DFT results

Compound & Symmetry & System & Theory & Remark & Result \\
\hline
tetragonal ScAu2Ga7 & I4/mmm, no. 139 & - & MS2 & - & D(E) averaged from about 0.2 eV below to about 0.2 eV above E_F 0.313 states/eV per atom \\
tetragonal O & P4_2/mnm, no. 136 & - & rev-vdW-DF2 & - & average volume per atom 18 Å^3/atom \\
Sr2Mg3GaSn4 & P-4m2 & - & r²SCAN & - & enthalpy of formation -0.4 eV per atom \\
Au2Ga & Fm-3m & - & r²SCAN & - & bulk modulus K 113 GPa \\
MgMn2B2 & I4/mmm & - & HSE & doubtful: it relaxed to a cell whose proportions differ from the given one's by over 8% & D(E) averaged from about 0.2 eV below to about 0.2 eV above E_F 0.412 states/eV per atom; spin polarization near the Fermi level -43.22 %; VRH shear modulus G 58.82 GPa; Young's modulus (Voigt–Reuss–Hill average) 141.7 GPa; elastic stiffness coefficient c11 146.4 GPa; elastic stiffness coefficient c12 92.15 GPa \\
Mo2V2C3 & R3m & at 8 GPa & GGA-PBEsol & - & D(E) averaged from about 0.2 eV below to about 0.2 eV above E_F 0.557 states/eV per atom \\
C11H7N & P21 & +2.25% biaxial strain in the (001) plane, other dimensions held & r²SCAN+D4 & - & direction-averaged hole mass m_h (harmonic mean) 3.134 m0; ΔE vs. the undeformed cell 0.655 meV/atom; average in-plane stress (tensile positive) 0.424 GPa \\
cubic Be6CdHgSe8 & F-43m, no. 216 & - & r²SCAN-L & - & lowest photon energy hν with α ≥ 10 μm⁻¹ 3.214 eV; R at 589 nm 23.19 %; 589 nm refractive index 2.857; k (589 nm) 0.028; 193 nm refractive index 2.623; k (193 nm) 2.368 \\
orthorhombic La2Ni2Au & Cmmm, no. 65 & - & GAM & - & average volume per atom 23 Å^3/atom \\
monoclinic InHfZr2N4 & P2/m, no. 10 & - & SevenNet-l3i5 (machine-learned potential) & - & average volume per atom 13 Å^3/atom \\
monoclinic KCN & Cc, no. 9 & pressure: 1.5 GPa & DD-PBE0 & - & calculated VBM–CBM gap 9.6 eV \\
tetragonal Ti5Se4 & I4/m, no. 87 & pressure: 7.5 GPa & r²SCAN & - & average volume per atom 17 Å^3/atom \\
La4CuIn3 & P4/mmm & - & optPBE-vdW & - & calculated VBM–CBM gap 0.0 eV \\
tetragonal In3Au2P5 & P4/mmm, no. 123 & - & GGA-PBEsol & - & enthalpy of formation 0.1 eV per atom \\
orthorhombic HfTi2Ni4Sb4 & Ama2, no. 40 & cell parameters taken from HfTi2Pt4Sb4 & r²SCAN & doubtful & direction-averaged hole mass m_h (harmonic mean) 0.604 m0 \\
Sc8TiP6 & R-3 & at 1.5 GPa & r²SCAN & - & elastic stiffness coefficient c33 94.57 GPa; elastic stiffness coefficient c44 61.64 GPa; Poisson's ratio (Voigt–Reuss–Hill average) 0.248; longitudinal sound speed in the polycrystalline material 6.567 km/s; transverse sound velocity v_t of the polycrystalline aggregate 3.804 km/s; Debye temperature from elastic constants 464.7 K \\